Relaxed structures from a DFT study of these cases:
- C on N's site with added H near the interface of pseudomorphic Al0.25Ga0.75N on GaN(0001)
- C on N's site near the interface of pseudomorphic Al0.25Ga0.75N on GaN(0001)

They can include metastable forms and reference structures, such as a clean host or a free molecule. Learned potentials proposed many of the starting structures, and made any amorphous part.

A periodic cell (Al20CGa140HN159, charge +2, net moment 2 μB), relaxed in r2SCAN:
321
Lattice="12.7344 0 0 0 11.0283 0 0 0 25.7721" pbc="T T T"
N -0.001 1.841 0.715
N 3.185 1.84 0.664
N 6.368 1.841 0.708
N 9.548 1.836 0.66
N 1.593 4.598 0.715
N 4.78 4.598 0.708
N 7.957 4.596 0.706
N 11.145 4.594 0.714
N 0.002 7.354 0.665
N 3.188 7.36 0.709
N 6.37 7.355 0.664
N 9.553 7.354 0.709
N 1.594 10.111 0.709
N 4.776 10.112 0.709
N 7.961 10.109 0.709
N 11.141 10.105 0.709
Ga 1.6 0.923 1.327
Ga 4.772 0.925 1.33
Ga 7.963 0.921 1.329
Ga 11.132 0.918 1.321
Ga 0.003 3.678 1.338
Ga 3.191 3.672 1.325
Ga 6.369 3.676 1.336
Ga 9.547 3.667 1.32
Ga 1.592 6.445 1.325
Ga 4.785 6.44 1.327
Ga 7.956 6.438 1.327
Ga 11.15 6.439 1.326
Ga 0.003 9.186 1.329
Ga 3.187 9.196 1.34
Ga 6.369 9.186 1.329
Ga 9.55 9.188 1.339
N 1.594 0.924 3.289
N 4.771 0.929 3.29
N 7.955 0.918 3.29
N 11.127 0.912 3.28
N 0.002 3.678 3.309
N 3.19 3.68 3.287
N 6.368 3.676 3.289
N 9.541 3.667 3.279
N 1.599 6.446 3.286
N 4.783 6.442 3.287
N 7.959 6.436 3.287
N 11.149 6.435 3.289
N 0.003 9.189 3.291
N 3.185 9.204 3.294
N 6.366 9.193 3.288
N 9.546 9.184 3.295
Ga 3.182 1.845 3.926
Ga 6.365 1.841 3.923
Ga 9.542 1.833 3.923
Ga 12.722 1.822 3.889
Ga 1.6 4.605 3.88
Ga 4.785 4.604 3.916
Ga 7.954 4.598 3.91
Ga 11.126 4.594 3.89
Ga 9.552 7.347 3.924
Ga 0.005 7.352 3.925
Ga 3.197 7.368 3.916
Ga 6.372 7.359 3.927
Ga 1.592 10.114 3.926
Ga 4.779 10.119 3.922
Ga 7.957 10.108 3.924
Ga 11.138 10.099 3.913
N 12.689 1.757 5.842
N 11.066 4.593 5.844
N 1.824 4.74 5.831
N 6.366 1.846 5.883
N 9.541 1.831 5.888
N 3.176 1.853 5.888
N 4.825 4.619 5.873
N 7.939 4.608 5.87
N 0.011 7.345 5.887
N 9.56 7.333 5.884
N 3.234 7.413 5.873
N 6.383 7.367 5.883
N 1.59 10.12 5.888
N 4.79 10.134 5.88
N 7.963 10.106 5.883
N 11.13 10.065 5.873
Ga 11.088 0.832 6.525
Ga 1.586 0.929 6.529
Ga 4.778 0.929 6.524
Ga 7.943 0.909 6.524
Ga 3.298 3.673 6.535
Ga 6.377 3.679 6.525
Ga 9.466 3.671 6.523
H 1.125 4.371 6.47
Ga 7.96 6.438 6.523
Ga 11.152 6.423 6.528
Ga 4.798 6.454 6.523
Ga 1.655 6.558 6.535
Ga 0.001 9.189 6.523
Ga 3.204 9.233 6.524
Ga 6.369 9.199 6.523
Ga 9.537 9.163 6.523
Ga 12.296 3.413 6.625
N 1.579 0.93 8.481
N 4.768 0.93 8.478
N 7.947 0.913 8.478
N 11.119 0.885 8.479
C 0.011 3.674 8.459
N 3.213 3.687 8.476
N 6.367 3.677 8.48
N 9.526 3.67 8.478
N 4.784 6.445 8.477
N 7.959 6.429 8.478
N 11.149 6.419 8.481
N 1.62 6.469 8.475
N 3.188 9.214 8.48
N 6.364 9.196 8.478
N 9.544 9.173 8.479
N 12.731 9.187 8.478
Ga 6.361 1.84 9.125
Ga 9.535 1.825 9.125
Ga 3.178 1.85 9.124
Ga 1.605 4.616 9.109
Ga 4.787 4.613 9.133
Ga 7.942 4.6 9.136
Ga 0.009 7.347 9.124
Ga 9.541 7.343 9.13
Ga 3.204 7.374 9.131
Ga 6.371 7.362 9.122
Ga 1.585 10.106 9.127
Ga 4.78 10.124 9.126
Ga 7.953 10.107 9.125
Ga 11.132 10.083 9.133
Ga 12.698 1.798 9.168
Ga 11.094 4.594 9.171
N 3.181 1.842 11.071
N 6.366 1.838 11.076
N 9.548 1.835 11.072
N 12.726 1.82 11.102
N 1.604 4.605 11.073
N 4.778 4.602 11.079
N 7.961 4.596 11.081
N 11.127 4.597 11.101
N 9.553 7.345 11.076
N 0.003 7.351 11.07
N 3.191 7.357 11.078
N 6.373 7.354 11.07
N 1.589 10.111 11.075
N 4.78 10.116 11.076
N 7.958 10.109 11.075
N 11.143 10.104 11.08
Ga 1.6 0.917 11.73
Ga 4.773 0.924 11.722
Ga 7.956 0.917 11.723
Ga 11.129 0.91 11.736
Ga 0.01 3.678 11.706
Ga 3.186 3.68 11.722
Ga 6.366 3.675 11.715
Ga 9.541 3.664 11.737
Ga 1.598 6.437 11.722
Ga 4.782 6.439 11.725
Ga 7.958 6.433 11.726
Ga 11.148 6.441 11.732
Ga 0.002 9.188 11.724
Ga 3.188 9.196 11.712
Ga 6.368 9.19 11.722
Ga 9.548 9.187 11.714
N 0.003 3.676 13.649
N 1.625 0.937 13.68
N 4.745 0.938 13.676
N 7.989 0.936 13.677
N 11.109 0.934 13.685
N 3.186 3.641 13.676
N 9.55 3.637 13.685
N 6.368 3.676 13.656
N 1.564 6.453 13.676
N 4.809 6.452 13.678
N 7.93 6.45 13.678
N 11.176 6.452 13.681
N 0.002 9.154 13.677
N 3.185 9.193 13.653
N 6.368 9.155 13.676
N 9.551 9.188 13.655
Ga 0.001 1.838 14.296
Al 3.186 1.84 14.285
Ga 6.367 1.838 14.298
Al 9.549 1.835 14.291
Ga 1.594 4.596 14.296
Ga 4.777 4.596 14.298
Ga 7.958 4.595 14.301
Ga 11.145 4.593 14.297
Al 0.004 7.352 14.287
Ga 3.186 7.354 14.297
Al 6.369 7.353 14.285
Ga 9.552 7.351 14.301
Ga 1.594 10.109 14.3
Ga 4.777 10.111 14.297
Ga 7.959 10.108 14.298
Ga 11.143 10.105 14.301
N 3.186 1.838 16.176
N 9.552 1.837 16.18
N 0.002 1.873 16.249
N 1.563 4.577 16.249
N 11.176 4.576 16.249
N 0.003 7.352 16.177
N 3.186 7.388 16.25
N 6.37 7.352 16.176
N 4.747 10.091 16.25
N 6.369 1.873 16.25
N 4.808 4.577 16.25
N 7.93 4.577 16.252
N 9.553 7.386 16.252
N 1.624 10.091 16.251
N 7.992 10.091 16.25
N 11.114 10.09 16.252
Ga 1.599 0.923 16.855
Ga 4.771 0.922 16.855
Ga 7.966 0.921 16.857
Ga 11.139 0.921 16.856
Al 0.002 3.675 16.85
Ga 3.185 3.669 16.855
Al 6.368 3.675 16.851
Ga 9.553 3.668 16.856
Ga 1.589 6.436 16.855
Ga 4.784 6.437 16.855
Ga 7.954 6.436 16.856
Ga 11.151 6.435 16.855
Ga 0.002 9.182 16.857
Al 3.186 9.19 16.851
Ga 6.369 9.183 16.855
Al 9.552 9.189 16.852
N 0.002 3.676 18.742
N 6.369 3.676 18.742
N 3.185 9.19 18.742
N 9.552 9.19 18.742
N 1.626 0.938 18.81
N 4.744 0.938 18.81
N 7.993 0.937 18.812
N 11.112 0.937 18.811
N 3.185 3.638 18.811
N 9.553 3.638 18.811
N 1.561 6.451 18.81
N 4.81 6.452 18.81
N 7.928 6.452 18.811
N 11.178 6.451 18.811
N 0.002 9.152 18.812
N 6.369 9.152 18.81
Ga 0.002 1.844 19.413
Al 3.185 1.837 19.411
Ga 6.368 1.844 19.412
Al 9.553 1.837 19.412
Ga 1.588 4.591 19.413
Ga 4.782 4.591 19.412
Ga 7.955 4.591 19.412
Ga 11.15 4.591 19.413
Al 0.002 7.351 19.412
Ga 3.185 7.358 19.413
Al 6.369 7.351 19.411
Ga 9.553 7.357 19.413
Ga 1.599 10.106 19.413
Ga 4.771 10.105 19.412
Ga 7.966 10.105 19.412
Ga 11.139 10.105 19.413
N 3.185 1.838 21.302
N 9.553 1.838 21.302
N 0.003 7.352 21.302
N 6.369 7.352 21.302
N 0.002 1.876 21.372
N 6.369 1.875 21.371
N 1.561 4.576 21.372
N 4.81 4.576 21.371
N 7.929 4.576 21.371
N 11.178 4.576 21.372
N 3.186 7.39 21.371
N 9.554 7.389 21.371
N 1.627 10.091 21.371
N 4.745 10.09 21.37
N 7.994 10.09 21.371
N 11.112 10.09 21.371
Ga 1.6 0.922 21.971
Ga 4.771 0.922 21.969
Ga 7.967 0.922 21.968
Ga 11.139 0.922 21.971
Al 0.003 3.676 21.973
Ga 3.186 3.669 21.97
Al 6.369 3.675 21.97
Ga 9.553 3.669 21.97
Ga 1.588 6.436 21.971
Ga 4.784 6.437 21.969
Ga 7.955 6.436 21.969
Ga 11.151 6.436 21.971
Ga 0.002 9.183 21.969
Al 3.186 9.19 21.971
Ga 6.369 9.183 21.969
Al 9.553 9.189 21.971
N 1.626 0.94 23.931
N 4.741 0.94 23.928
N 7.993 0.938 23.927
N 11.109 0.938 23.93
N 3.184 3.637 23.93
N 9.552 3.636 23.93
N 0.002 3.676 23.869
N 6.368 3.676 23.865
N 1.559 6.454 23.931
N 4.811 6.454 23.928
N 7.926 6.454 23.928
N 11.178 6.453 23.93
N 0.001 9.15 23.929
N 3.185 9.192 23.866
N 6.368 9.151 23.928
N 9.551 9.19 23.866
Ga 0 1.842 24.527
Al 3.185 1.838 24.534
Ga 6.367 1.841 24.524
Al 9.55 1.837 24.531
Ga 1.59 4.594 24.527
Ga 4.78 4.594 24.523
Ga 7.956 4.594 24.522
Ga 11.147 4.593 24.526
Al 0.001 7.353 24.534
Ga 3.186 7.358 24.524
Al 6.369 7.353 24.534
Ga 9.551 7.356 24.524
Ga 1.596 10.107 24.524
Ga 4.773 10.108 24.525
Ga 7.963 10.107 24.525
Ga 11.14 10.105 24.524

A periodic cell (Al20CGa140HN159, charge +2, net moment 2 μB), relaxed in r2SCAN:
321
Lattice="12.7344 0 0 0 11.0283 0 0 0 25.7721" pbc="T T T"
N 0.008 1.832 0.71
N 3.195 1.829 0.666
N 6.38 1.831 0.708
N 9.56 1.831 0.667
N 1.601 4.587 0.714
N 4.789 4.587 0.712
N 7.97 4.588 0.711
N 11.155 4.587 0.714
N 0.008 7.343 0.67
N 3.192 7.346 0.711
N 6.379 7.345 0.666
N 9.561 7.346 0.714
N 1.602 10.096 0.71
N 4.783 10.097 0.709
N 7.971 10.101 0.712
N 11.15 10.099 0.713
Ga 1.606 0.91 1.321
Ga 4.786 0.91 1.324
Ga 7.976 0.913 1.332
Ga 11.145 0.913 1.329
Ga 0.011 3.667 1.339
Ga 3.197 3.661 1.326
Ga 6.383 3.666 1.337
Ga 9.562 3.662 1.331
Ga 1.597 6.43 1.33
Ga 4.792 6.432 1.327
Ga 7.965 6.428 1.333
Ga 11.157 6.428 1.334
Ga 0.009 9.175 1.334
Ga 3.194 9.181 1.343
Ga 6.379 9.176 1.332
Ga 9.56 9.182 1.345
N 1.604 0.9 3.277
N 4.796 0.902 3.28
N 7.976 0.909 3.291
N 11.15 0.908 3.287
N 0.016 3.663 3.297
N 3.204 3.659 3.289
N 6.39 3.662 3.288
N 9.567 3.663 3.293
N 1.601 6.425 3.292
N 4.789 6.431 3.284
N 7.97 6.423 3.292
N 11.156 6.422 3.296
N 0.009 9.174 3.293
N 3.195 9.177 3.297
N 6.382 9.176 3.289
N 9.561 9.178 3.3
Ga 0.011 1.818 3.909
Ga 3.199 1.808 3.898
Ga 6.381 1.826 3.922
Ga 9.562 1.828 3.931
Ga 1.608 4.586 3.909
Ga 4.803 4.593 3.898
Ga 7.975 4.586 3.926
Ga 11.156 4.583 3.922
Ga 0.008 7.341 3.935
Ga 3.194 7.341 3.927
Ga 6.38 7.343 3.929
Ga 9.56 7.341 3.93
Ga 1.601 10.094 3.923
Ga 4.79 10.094 3.922
Ga 7.969 10.1 3.928
Ga 11.151 10.099 3.925
N 3.208 1.792 5.847
N 0.019 1.812 5.862
N 6.383 1.827 5.88
N 9.566 1.829 5.887
N 1.637 4.579 5.877
N 4.822 4.596 5.851
N 7.98 4.585 5.883
N 11.165 4.582 5.887
N 0.012 7.336 5.894
N 3.193 7.338 5.887
N 6.38 7.339 5.885
N 9.563 7.339 5.888
N 1.604 10.091 5.881
N 4.792 10.086 5.877
N 7.971 10.099 5.884
N 11.151 10.098 5.882
Ga 3.256 3.636 6.392
Ga 1.609 0.9 6.506
Ga 4.802 0.891 6.509
Ga 7.974 0.907 6.522
Ga 11.156 0.908 6.517
Ga 0.039 3.643 6.5
Ga 6.393 3.664 6.517
Ga 9.567 3.666 6.526
Ga 1.606 6.418 6.521
Ga 4.788 6.425 6.515
Ga 7.971 6.421 6.523
Ga 11.152 6.42 6.531
Ga 0.008 9.183 6.513
Ga 3.198 9.179 6.521
Ga 6.383 9.175 6.521
Ga 9.561 9.18 6.523
N 3.339 3.525 8.36
H 2.331 3.67 8.434
N 1.606 0.908 8.468
N 4.819 0.872 8.464
N 7.966 0.913 8.476
N 11.139 0.914 8.474
C 0.006 3.705 8.494
N 6.352 3.671 8.475
N 9.516 3.674 8.479
N 4.763 6.429 8.474
N 7.954 6.424 8.478
N 11.128 6.445 8.489
N 1.584 6.526 8.488
N 3.194 9.198 8.479
N 6.38 9.17 8.474
N 9.548 9.187 8.479
N 12.724 9.225 8.47
Ga 3.236 1.724 9.125
Ga 6.379 1.831 9.118
Ga 9.548 1.838 9.12
Ga 12.731 1.806 9.12
Ga 4.786 4.612 9.126
Ga 7.938 4.593 9.125
Ga 11.083 4.59 9.148
Ga 6.368 7.343 9.12
Ga 3.198 7.377 9.14
Ga 9.529 7.354 9.129
Ga 12.685 7.426 9.126
Ga 1.593 10.099 9.123
Ga 4.801 10.084 9.123
Ga 7.956 10.107 9.122
Ga 11.125 10.117 9.123
Ga 1.241 4.888 9.33
N 3.183 1.843 11.06
N 6.363 1.841 11.07
N 9.544 1.847 11.07
N 12.731 1.846 11.08
N 4.755 4.603 11.065
N 7.944 4.602 11.076
N 11.112 4.612 11.106
N 3.181 7.365 11.087
N 6.359 7.353 11.069
N 9.54 7.358 11.079
N 12.725 7.367 11.077
N 1.585 10.119 11.073
N 4.779 10.116 11.074
N 7.95 10.116 11.073
N 11.137 10.121 11.074
N 1.574 4.647 11.163
Ga 1.595 0.926 11.724
Ga 4.78 0.923 11.726
Ga 7.954 0.923 11.72
Ga 11.125 0.927 11.724
Ga 3.18 3.678 11.719
Ga 6.356 3.679 11.71
Ga 9.526 3.679 11.735
Ga 12.696 3.677 11.749
Ga 4.772 6.442 11.729
Ga 7.948 6.438 11.725
Ga 11.129 6.45 11.738
Ga 3.187 9.208 11.718
Ga 6.366 9.19 11.724
Ga 9.541 9.198 11.713
Ga 12.725 9.209 11.73
Ga 1.59 6.499 11.786
N 6.355 3.684 13.65
N 1.616 0.947 13.674
N 4.738 0.945 13.675
N 7.983 0.944 13.674
N 11.106 0.947 13.677
N 3.172 3.648 13.669
N 9.538 3.647 13.685
N 12.721 3.684 13.674
N 1.554 6.474 13.714
N 4.798 6.457 13.679
N 7.921 6.458 13.678
N 11.167 6.463 13.688
N 3.179 9.202 13.657
N 6.361 9.16 13.677
N 9.545 9.199 13.654
N 12.728 9.167 13.681
Al 3.178 1.847 14.286
Ga 6.362 1.847 14.299
Al 9.541 1.845 14.289
Ga 12.727 1.842 14.309
Ga 1.585 4.605 14.307
Ga 4.767 4.602 14.301
Ga 7.946 4.603 14.302
Ga 11.126 4.607 14.31
Ga 3.186 7.369 14.316
Al 6.361 7.359 14.288
Ga 9.54 7.362 14.304
Al 12.721 7.369 14.305
Ga 1.587 10.118 14.304
Ga 4.772 10.118 14.302
Ga 7.952 10.117 14.3
Ga 11.133 10.118 14.302
N 3.179 1.845 16.175
N 9.546 1.844 16.178
N 6.362 1.88 16.25
N 6.362 7.358 16.177
N 12.727 7.362 16.189
N 12.73 1.879 16.256
N 1.556 4.584 16.255
N 4.8 4.583 16.251
N 7.921 4.583 16.253
N 11.166 4.585 16.258
N 3.182 7.396 16.261
N 9.544 7.395 16.254
N 1.618 10.099 16.253
N 4.74 10.099 16.252
N 7.985 10.098 16.251
N 11.106 10.099 16.253
Ga 1.595 0.93 16.862
Ga 4.765 0.929 16.858
Ga 7.959 0.928 16.858
Ga 11.13 0.929 16.862
Ga 3.178 3.675 16.861
Al 6.361 3.682 16.854
Ga 9.543 3.675 16.86
Al 12.728 3.683 16.856
Ga 1.581 6.445 16.862
Ga 4.779 6.442 16.862
Ga 7.947 6.443 16.86
Ga 11.141 6.444 16.865
Al 3.18 9.199 16.858
Ga 6.363 9.189 16.858
Al 9.545 9.197 16.855
Ga 12.729 9.193 16.864
N 6.364 3.68 18.744
N 12.731 3.68 18.745
N 3.181 9.195 18.747
N 9.548 9.194 18.744
N 1.622 0.943 18.814
N 4.74 0.942 18.812
N 7.989 0.942 18.812
N 11.107 0.942 18.815
N 3.181 3.642 18.814
N 9.547 3.642 18.814
N 1.556 6.456 18.815
N 4.806 6.455 18.815
N 7.923 6.456 18.813
N 11.172 6.456 18.817
N 6.364 9.156 18.812
N 12.732 9.158 18.816
Al 3.181 1.842 19.416
Ga 6.364 1.849 19.415
Al 9.547 1.842 19.415
Ga 12.731 1.849 19.417
Ga 1.583 4.596 19.417
Ga 4.778 4.595 19.417
Ga 7.95 4.596 19.416
Ga 11.145 4.596 19.417
Ga 3.181 7.363 19.416
Al 6.365 7.356 19.415
Ga 9.547 7.363 19.417
Al 12.731 7.356 19.416
Ga 1.595 10.111 19.419
Ga 4.768 10.11 19.416
Ga 7.962 10.11 19.416
Ga 11.133 10.11 19.418
N 3.185 1.839 21.305
N 9.552 1.839 21.305
N 0.001 7.353 21.306
N 6.368 7.353 21.305
N 0.001 1.877 21.375
N 6.368 1.877 21.373
N 1.56 4.577 21.375
N 4.809 4.577 21.375
N 7.927 4.577 21.374
N 11.176 4.577 21.375
N 3.185 7.39 21.375
N 9.552 7.391 21.375
N 1.625 10.091 21.376
N 4.744 10.091 21.374
N 7.993 10.091 21.373
N 11.11 10.091 21.375
Ga 1.599 0.923 21.973
Ga 4.771 0.923 21.972
Ga 7.966 0.923 21.972
Ga 11.137 0.923 21.973
Al 0.001 3.677 21.974
Ga 3.185 3.67 21.973
Al 6.369 3.676 21.974
Ga 9.552 3.669 21.972
Ga 1.586 6.437 21.973
Ga 4.783 6.437 21.973
Ga 7.954 6.437 21.973
Ga 11.149 6.437 21.973
Ga 0 9.183 21.973
Al 3.185 9.191 21.973
Ga 6.369 9.184 21.972
Al 9.551 9.191 21.975
N 1.63 0.935 23.933
N 4.745 0.935 23.931
N 7.998 0.935 23.93
N 11.111 0.935 23.932
N 3.188 3.634 23.933
N 9.555 3.633 23.932
N 0.004 3.674 23.87
N 6.372 3.674 23.869
N 1.56 6.45 23.933
N 11.18 6.45 23.933
N 4.814 6.45 23.932
N 7.929 6.45 23.932
N 0.003 9.147 23.933
N 6.372 9.148 23.931
N 3.187 9.187 23.868
N 9.554 9.187 23.87
Ga 0.002 1.839 24.525
Al 3.188 1.835 24.535
Ga 6.372 1.839 24.524
Al 9.554 1.835 24.536
Ga 1.592 4.591 24.527
Ga 4.783 4.591 24.526
Ga 7.96 4.591 24.526
Ga 11.149 4.591 24.527
Al 0.002 7.349 24.538
Al 6.372 7.35 24.536
Ga 3.186 7.353 24.526
Ga 9.554 7.353 24.528
Ga 1.598 10.102 24.526
Ga 4.776 10.103 24.525
Ga 7.966 10.105 24.528
Ga 11.142 10.104 24.528

A periodic cell (Al20CGa140HN159, charge +2, net moment 2 μB), relaxed in r2SCAN:
321
Lattice="12.7344 0 0 0 11.0283 0 0 0 25.7721" pbc="T T T"
N 3.182 1.849 0.67
N 9.547 1.849 0.667
N 6.365 1.851 0.714
N 12.732 1.852 0.713
N 1.588 4.606 0.714
N 4.775 4.603 0.712
N 7.953 4.605 0.712
N 11.14 4.604 0.71
N 3.183 7.366 0.713
N 6.366 7.363 0.666
N 9.545 7.367 0.708
N 12.732 7.366 0.667
N 1.591 10.123 0.709
N 4.774 10.121 0.711
N 7.957 10.12 0.712
N 11.136 10.122 0.71
Ga 1.596 0.935 1.332
Ga 4.77 0.933 1.335
Ga 7.963 0.932 1.334
Ga 11.135 0.935 1.33
Ga 3.184 3.681 1.331
Ga 6.366 3.686 1.346
Ga 9.547 3.68 1.329
Ga 12.733 3.688 1.339
Ga 1.586 6.449 1.327
Ga 4.783 6.445 1.328
Ga 7.952 6.447 1.331
Ga 11.142 6.449 1.321
Ga 3.184 9.206 1.337
Ga 6.366 9.195 1.332
Ga 9.549 9.202 1.342
Ga 12.733 9.202 1.324
N 1.588 0.94 3.294
N 4.768 0.937 3.295
N 7.955 0.935 3.292
N 11.134 0.941 3.291
N 3.178 3.689 3.294
N 6.36 3.691 3.3
N 9.541 3.688 3.287
N 12.728 3.696 3.298
N 4.777 6.445 3.285
N 7.95 6.448 3.289
N 1.583 6.458 3.291
N 11.13 6.453 3.277
N 3.178 9.215 3.29
N 6.361 9.202 3.291
N 9.543 9.208 3.296
N 12.726 9.217 3.28
Ga 3.178 1.853 3.935
Ga 6.362 1.852 3.928
Ga 9.542 1.854 3.93
Ga 12.726 1.855 3.92
Ga 1.588 4.614 3.91
Ga 4.769 4.609 3.928
Ga 7.951 4.61 3.925
Ga 11.127 4.616 3.909
Ga 3.191 7.377 3.899
Ga 6.362 7.366 3.929
Ga 9.539 7.369 3.922
Ga 12.712 7.381 3.898
Ga 1.584 10.128 3.924
Ga 4.772 10.126 3.925
Ga 7.95 10.125 3.927
Ga 11.132 10.13 3.922
N 12.703 7.395 5.848
N 3.178 1.857 5.894
N 6.364 1.853 5.885
N 9.544 1.858 5.886
N 12.73 1.861 5.884
N 1.596 4.64 5.882
N 4.768 4.607 5.889
N 7.951 4.61 5.882
N 11.126 4.624 5.862
N 3.204 7.389 5.853
N 6.361 7.364 5.884
N 9.537 7.371 5.879
N 1.586 10.129 5.883
N 4.774 10.126 5.881
N 7.95 10.125 5.883
N 11.128 10.135 5.878
Ga 1.59 6.514 6.394
Ga 1.586 0.938 6.528
Ga 4.778 0.931 6.516
Ga 7.955 0.932 6.523
Ga 11.134 0.94 6.523
Ga 3.177 3.695 6.523
Ga 6.365 3.687 6.523
Ga 9.543 3.695 6.517
Ga 12.719 3.72 6.498
Ga 4.773 6.444 6.516
Ga 7.952 6.445 6.518
Ga 11.13 6.458 6.506
Ga 3.185 9.215 6.518
Ga 6.363 9.201 6.52
Ga 9.541 9.208 6.519
Ga 12.719 9.225 6.512
H 1.162 5.702 8.435
N 1.536 6.65 8.362
N 1.601 0.906 8.486
N 4.802 0.891 8.472
N 7.96 0.922 8.477
N 11.117 0.913 8.476
N 3.257 3.627 8.49
C 0.03 3.676 8.496
N 6.377 3.672 8.481
N 9.543 3.69 8.474
N 4.766 6.422 8.475
N 7.947 6.432 8.474
N 11.125 6.459 8.468
N 3.179 9.182 8.478
N 6.366 9.182 8.474
N 9.535 9.192 8.476
N 12.705 9.248 8.468
Ga 3.228 1.762 9.126
Ga 6.376 1.833 9.125
Ga 9.544 1.849 9.119
Ga 12.704 1.799 9.137
Ga 4.806 4.594 9.141
Ga 7.954 4.601 9.122
Ga 11.113 4.623 9.118
Ga 3.205 7.353 9.127
Ga 6.362 7.351 9.118
Ga 9.52 7.361 9.12
Ga 12.653 7.451 9.126
Ga 1.587 10.103 9.125
Ga 4.782 10.09 9.122
Ga 7.947 10.113 9.121
Ga 11.109 10.126 9.126
Ga 1.668 4.154 9.336
N 0.001 1.808 11.102
N 3.192 1.824 11.077
N 6.37 1.827 11.077
N 9.554 1.832 11.07
N 4.788 4.587 11.088
N 7.97 4.591 11.073
N 11.15 4.591 11.078
N 0.002 7.348 11.061
N 3.182 7.332 11.066
N 6.367 7.342 11.067
N 9.55 7.342 11.07
N 1.592 10.097 11.076
N 4.778 10.096 11.073
N 7.955 10.103 11.073
N 11.14 10.1 11.077
N 1.631 4.557 11.169
Ga 1.6 0.902 11.735
Ga 4.786 0.9 11.729
Ga 7.963 0.91 11.722
Ga 11.135 0.903 11.734
Ga 12.718 3.646 11.748
Ga 6.384 3.664 11.718
Ga 9.551 3.662 11.722
Ga 1.593 6.432 11.72
Ga 4.783 6.425 11.729
Ga 7.958 6.427 11.723
Ga 11.145 6.435 11.723
Ga 0 9.189 11.729
Ga 3.186 9.179 11.711
Ga 6.37 9.178 11.722
Ga 9.547 9.183 11.712
Ga 3.243 3.642 11.787
N 1.631 0.926 13.686
N 4.751 0.924 13.681
N 7.995 0.929 13.676
N 11.114 0.926 13.685
N 3.202 3.624 13.715
N 9.558 3.633 13.675
N 0.002 3.663 13.674
N 6.376 3.667 13.658
N 1.563 6.44 13.671
N 4.809 6.442 13.679
N 7.931 6.442 13.675
N 11.177 6.442 13.673
N 0.002 9.145 13.678
N 6.371 9.145 13.675
N 3.187 9.178 13.651
N 9.553 9.181 13.652
Ga 0.004 1.821 14.311
Al 3.193 1.818 14.305
Ga 6.373 1.828 14.303
Al 9.554 1.829 14.289
Ga 1.598 4.586 14.307
Ga 4.793 4.59 14.316
Ga 7.965 4.588 14.301
Ga 11.144 4.589 14.309
Al 0.004 7.343 14.287
Ga 3.187 7.342 14.302
Al 6.371 7.345 14.287
Ga 9.552 7.345 14.299
Ga 1.597 10.096 14.303
Ga 4.78 10.096 14.301
Ga 7.962 10.101 14.299
Ga 11.143 10.097 14.303
N 3.189 1.827 16.189
N 9.555 1.833 16.178
N 0.004 7.344 16.176
N 6.372 7.345 16.176
N 9.555 7.381 16.25
N 0.005 1.865 16.258
N 6.372 1.867 16.253
N 1.566 4.571 16.255
N 4.814 4.572 16.261
N 7.934 4.571 16.252
N 11.177 4.572 16.255
N 3.187 7.38 16.251
N 1.627 10.083 16.253
N 4.748 10.083 16.252
N 7.994 10.085 16.25
N 11.115 10.084 16.253
Ga 1.602 0.913 16.865
Ga 4.776 0.913 16.863
Ga 7.97 0.916 16.859
Ga 11.139 0.915 16.861
Al 0.005 3.669 16.856
Ga 3.19 3.661 16.862
Al 6.374 3.668 16.858
Ga 9.555 3.662 16.861
Ga 1.59 6.43 16.861
Ga 4.787 6.433 16.862
Ga 7.957 6.431 16.858
Ga 11.153 6.432 16.86
Ga 0.004 9.175 16.859
Al 3.188 9.182 16.855
Ga 6.372 9.176 16.858
Al 9.554 9.184 16.854
N 0.003 3.673 18.745
N 6.372 3.672 18.747
N 3.187 9.186 18.745
N 9.553 9.187 18.743
N 1.628 0.934 18.817
N 4.747 0.933 18.816
N 7.996 0.935 18.813
N 11.113 0.934 18.814
N 3.187 3.635 18.815
N 9.554 3.635 18.814
N 1.562 6.449 18.814
N 4.811 6.45 18.815
N 7.929 6.449 18.812
N 11.179 6.449 18.814
N 0.003 9.148 18.813
N 6.37 9.149 18.812
Ga 0.003 1.841 19.417
Al 3.188 1.834 19.416
Ga 6.371 1.841 19.418
Al 9.554 1.834 19.416
Ga 1.59 4.589 19.417
Ga 4.785 4.589 19.417
Ga 7.957 4.589 19.417
Ga 11.152 4.589 19.416
Al 0.003 7.349 19.416
Al 6.371 7.349 19.415
Ga 3.187 7.355 19.418
Ga 9.554 7.356 19.416
Ga 1.601 10.102 19.417
Ga 4.773 10.102 19.417
Ga 7.968 10.102 19.415
Ga 11.14 10.102 19.416
N 3.186 1.839 21.306
N 9.553 1.839 21.305
N 0.002 7.353 21.305
N 6.37 7.353 21.305
N 0.002 1.877 21.375
N 6.37 1.876 21.375
N 1.562 4.577 21.375
N 4.811 4.577 21.375
N 7.929 4.577 21.374
N 11.178 4.577 21.375
N 3.186 7.39 21.375
N 9.553 7.391 21.374
N 1.627 10.091 21.375
N 4.745 10.091 21.375
N 7.994 10.091 21.373
N 11.112 10.091 21.374
Ga 1.601 0.924 21.972
Ga 4.772 0.923 21.974
Ga 7.967 0.923 21.973
Ga 11.139 0.924 21.973
Al 0.003 3.677 21.974
Ga 3.186 3.67 21.973
Al 6.37 3.676 21.974
Ga 9.553 3.67 21.973
Ga 1.588 6.438 21.974
Ga 4.784 6.438 21.973
Ga 7.955 6.438 21.973
Ga 11.151 6.438 21.972
Ga 0.002 9.184 21.972
Al 3.187 9.191 21.975
Ga 6.37 9.184 21.973
Al 9.553 9.191 21.973
N 1.626 0.946 23.932
N 4.74 0.945 23.933
N 7.992 0.945 23.932
N 11.107 0.945 23.932
N 3.183 3.642 23.933
N 9.549 3.642 23.932
N 0 3.682 23.87
N 6.367 3.681 23.87
N 1.557 6.459 23.933
N 4.809 6.458 23.933
N 7.923 6.458 23.931
N 11.176 6.459 23.932
N -0.001 9.157 23.932
N 3.184 9.196 23.87
N 6.367 9.156 23.931
N 9.55 9.197 23.868
Ga -0.001 1.847 24.527
Al 3.183 1.844 24.538
Ga 6.366 1.847 24.529
Al 9.549 1.843 24.537
Ga 1.588 4.599 24.527
Ga 4.779 4.598 24.527
Ga 7.954 4.599 24.527
Ga 11.144 4.598 24.525
Al -0.001 7.359 24.535
Ga 3.183 7.362 24.527
Al 6.367 7.358 24.536
Ga 9.548 7.362 24.525
Ga 1.595 10.114 24.525
Ga 4.773 10.114 24.527
Ga 7.961 10.113 24.528
Ga 11.137 10.114 24.526
